DFT results

At the PBEsol level, the (001) surface of MoNiB2 [Pnma] (13.4 Å film) shows a work function of 4.66 eV.
According to WC, ReGaSi (110) [P4/nmm] (film 11.2 angstroms in thickness) has a work function of 4.43 eV.
At the PBEsol level, ScCr<sub>2</sub>Ga<sub>4</sub> (101) [I4/mmm] (film 11.8 angstroms in thickness) (remark: doubtful) shows a work function of 4.70 eV.
According to r2SCAN, the (110) surface of Pd5Sn [Cmme] (9.1 Å film) has a work function of 4.94 eV.
At the PBEsol level, a (010) surface slab of Cu<sub>2</sub>GeTe<sub>3</sub> (≈13-Å-thick layer) shows a work function of 4.60 eV.
According to PBEsol, In<sub>8</sub>Sn<sub>3</sub> (100) [C2/m] (film 15.3 angstroms in thickness) has a work function of 4.00 eV.
According to LDA, MgPd<sub>3</sub>Cu<sub>2</sub> (10-10) [P-3m1] (film 11.1 angstroms in thickness) (remark: doubtful: the k-mesh, or the interpolation on it, may be too coarse) has a work function of 4.75 eV.
According to HISS, Ti<sub>2</sub>VCN<sub>2</sub> (001) [I4/mmm] (film 12.7 angstroms in thickness) has a work function of 2.97 eV.
According to HSE12, a (010) surface slab of Ru<sub>2</sub>Si (approximately 8 Å thick, with Co on the outermost Ru sites) (remark: doubtful) has a work function of 4.31 eV.
At the PBEsol level, a (10-10) surface slab of Sc<sub>2</sub>FeCo<sub>3</sub> (thickness ≈ 8 Å, indices referred to the ordered cell, Nb substituted for the outermost Sc) shows a work function of 4.40 eV.
According to LDA, the (11-20) surface of PbSn2S3 [P-3m1] (6.1 Å film) has a work function of 4.26 eV.
According to PBEsol, a substitutional O impurity at the F site in a sheet of AcFBrI (on 1 of 9 sublattice sites) (remark: doubtful) has a work function of 6.76 eV.
At the TM level, BaZnIn (010) [C2/m] (film 10.0 angstroms in thickness) shows a work function of 3.06 eV.
According to r2SCAN+SOC, the (10-10) surface of AuCu5 [P-62m] (3.9 Å film) (remark: doubtful) has a work function of 4.57 eV.
At the optB88-vdW level, a (100) film of NbPt6Ni2 (about 11 Å thick (on the ordered crystal's own axes), with Au for the outermost Pt) shows a work function of 4.75 eV.
At the HSE03 level, ordered Pt<sub>3</sub>Ge<sub>1.5</sub>Si<sub>0.5</sub> (010) [Amm2] (film 5.2 angstroms in thickness) shows a work function of 5.13 eV.
At the PBEsol level, Y<sub>5</sub>Sn<sub>3</sub> (101) [I4/mcm] (film 10.8 angstroms in thickness) shows a work function of 3.39 eV.
At the optPBE-vdW level, Co<sub>2</sub>Cu<sub>5</sub> (11-20) [R-3m] (film 6.2 angstroms in thickness) shows a work function of 4.60 eV.
At the HSE06 level, the (010) surface of LiInF3 [P-1] (9.5 Å film) (remark: doubtful) shows a work function of 5.55 eV.
At the optB88-vdW level, IrCu<sub>3</sub> (10-10) [P6<sub>3</sub>/mmc] (film 4.5 angstroms in thickness) shows a work function of 5.19 eV.
At the vdW-DF-cx level, a (10-10) surface slab of Y<sub>3</sub>Sb<sub>2</sub>Te (t<sub>film</sub> ≈ 11 Å, surface ∥ parent {211}_cubic, outermost Y → Lu) shows a work function of 3.66 eV.
At the HSE06 level, Ti<sub>4</sub>Nb<sub>4</sub>Zn (100) [I4/mmm] (film 14.0 angstroms in thickness) shows a work function of 3.51 eV.
According to r2SCAN+D3(BJ)-ATM, Mg<sub>5</sub>VO<sub>6</sub> (010) [C2/m] (film 13.4 angstroms in thickness) has a work function of 3.29 eV.
At the r2SCAN level, MgLaPd (10-10) [P-62m] (film 19.8 angstroms in thickness) shows a work function of 2.73 eV.